Computed values

| compound | system | theory | remark | segregation energy at the most stable site, relative to a substitutional site in bulk Ir (negative = favorable segregation) [eV] |
|---|---|---|---|---|
| F at the fcc Ir Σ5 (210)[001] symmetric tilt GB | area per solute atom of 0.83 nm² | r²SCAN | this method missed its lab check | -1.41 |